Calculated properties

- triclinic ordered Hf0.375Zr0.625N [P-1, triclinic], O on the N site (O_N) (site 2 of 4), substituted fraction x = 1/16: HISS electronic DOS in a window of about ±0.4 eV centered on the Fermi energy 0.254 states/eV per atom
- monoclinic Hf2Nb2CN3 [P2/m, monoclinic], neutral vacant C site (Vac_C), 32-site supercell: r2SCAN+SOC electronic DOS in a window of about ±0.4 eV centered on the Fermi energy 0.369 states/eV per atom
- V [Im-3m], Ni substituting for V, 1 in 32: HISS electronic DOS in a window of about ±0.4 eV centered on the Fermi energy 1.025 states/eV per atom
- HfNbTe4 [P-3m1]: DFT-LDA electronic DOS in a window of about ±0.4 eV centered on the Fermi energy 0.482 states/eV per atom
- orthorhombic AuAg2 [Fddd, orthorhombic]: DFT-LDA electronic DOS in a window of about ±0.4 eV centered on the Fermi energy 0.284 states/eV per atom
- tetragonal MgNiN [P42/mmc, tetragonal]: DFT (PBEsol) electronic DOS in a window of about ±0.4 eV centered on the Fermi energy 0.612 states/eV per atom
- tetragonal Zr2Pd9Ge [P4/mmm, tetragonal], Sc on the Zr site (Sc_Zr), substituted fraction x = 1/4: TM (remark: doubtful: the average over energy may be far from the value at the Fermi level itself, and can even change the other way) electronic DOS in a window of about ±0.4 eV centered on the Fermi energy 0.266 states/eV per atom
- B2 VRu [Pm-3m], Bi substituting for Ru, 1 in 16: HSE03 electronic DOS in a window of about ±0.4 eV centered on the Fermi energy 0.959 states/eV per atom
- cubic FeAl [Pm-3m, cubic], Pt on the Fe site (Pt_Fe), x_Pt = 25%: r2SCAN+rVV10 (remark: doubtful: the cells may be in different spin or electronic states, so their differences needn't come from the stated change) electronic DOS in a window of about ±0.4 eV centered on the Fermi energy 0.672 states/eV per atom, spin polarisation in the vicinity of the Fermi level -50.22 %, net magnetic moment of the simulation cell (spin only) 5.926 μB, largest atomic spin magnetic moment 2.198 μB
- VWPt6 [P-6m2], neutral V-on-Pt antisite (site 1 of 2), 24-atom cell: HSE06 hybrid DFT electronic DOS in a window of about ±0.4 eV centered on the Fermi energy 0.472 states/eV per atom
- orthorhombic Ti4SiN2 [Cmcm, orthorhombic]: DFT (PBEsol) electronic DOS in a window of about ±0.4 eV centered on the Fermi energy 0.508 states/eV per atom
- hexagonal Sc3C2Sb [P63/mmc, hexagonal], neutral vacant Sb site (Vac_Sb), 36-site supercell: HISS (remark: doubtful: the average over energy may be far from the value at the Fermi level itself, and can even change the other way) electronic DOS in a window of about ±0.4 eV centered on the Fermi energy 0.393 states/eV per atom
- tetragonal Mo2RhCo [P4/mmm, tetragonal], Nb on the Mo site (Nb_Mo), substituted fraction x = 1/16: r2SCAN+rVV10 electronic DOS in a window of about ±0.4 eV centered on the Fermi energy 0.656 states/eV per atom
- rhombohedral TaMoS3Se [R3m, rhombohedral], Te on the Se site (Te_Se), substituted fraction x = 1/4: rVV10 electronic DOS in a window of about ±0.4 eV centered on the Fermi energy 0.397 states/eV per atom
- tetragonal MgY2Sn9 [P4/mmm, tetragonal], neutral vacant Y site (Vac_Y), 24-site supercell: HSE06 hybrid DFT electronic DOS in a window of about ±0.4 eV centered on the Fermi energy 0.446 states/eV per atom
- rhombohedral ordered ScTe0.5Se0.5 [R-3m, rhombohedral]: r2SCAN meta-GGA electronic DOS in a window of about ±0.4 eV centered on the Fermi energy 0.566 states/eV per atom
- hexagonal V3S4 [P63/m, hexagonal]: r2SCAN+rVV10 electronic DOS in a window of about ±0.4 eV centered on the Fermi energy 0.497 states/eV per atom
- orthorhombic MgZr3N [Pmmm, orthorhombic]: DFT (PBEsol) electronic DOS in a window of about ±0.4 eV centered on the Fermi energy 0.637 states/eV per atom
- Sn3AsTe2 [C2/m]: HSE06 hybrid DFT electronic DOS in a window of about ±0.4 eV centered on the Fermi energy 0.373 states/eV per atom
- BaPd3Ga4 [P4/mmm], Zn substituting for Ga, 1 in 16: r2SCAN meta-GGA electronic DOS in a window of about ±0.4 eV centered on the Fermi energy 0.420 states/eV per atom
- monoclinic WB [C2/c, monoclinic], In on the W site (In_W), substituted fraction x = 1/14: GAM electronic DOS in a window of about ±0.4 eV centered on the Fermi energy 0.376 states/eV per atom
- tetragonal Pd12CuSn3 [P4/mmm, tetragonal]: r2SCAN+SOC electronic DOS in a window of about ±0.4 eV centered on the Fermi energy 0.650 states/eV per atom
- orthorhombic ordered Sr0.25Ca0.75Ag [Pmm2, orthorhombic]: BEEF-vdW electronic DOS in a window of about ±0.4 eV centered on the Fermi energy 0.570 states/eV per atom
- tetragonal Fe11Co5 [P4/mmm, tetragonal], neutral vacant Co site (Vac_Co) (site 2 of 3), 32-site supercell: r2SCAN meta-GGA electronic DOS in a window of about ±0.4 eV centered on the Fermi energy 0.431 states/eV per atom, spin polarisation in the vicinity of the Fermi level -39.71 %, net magnetic moment of the simulation cell (spin only) 75.5 μB, largest atomic spin magnetic moment 2.976 μB